Calculated properties

[PBE0-D3(BJ)//ωB97X-D3(BJ)] electron-induced loss of a singly charged chlorine cation from gas-phase SiCl2(CO) leaving neutral SiCl(CO) and 2 free electrons (remark: not checked against measurements): thermochemical threshold energy at 0 K = 16.54 eV